Calculated properties

DFT-r2SCAN gives an Ag interstitial defect in ordered Mg0.125Zn0.875Se in F-43m (ordered alloy) a Q_Bader(Ag), q = +1 of 0.32 e.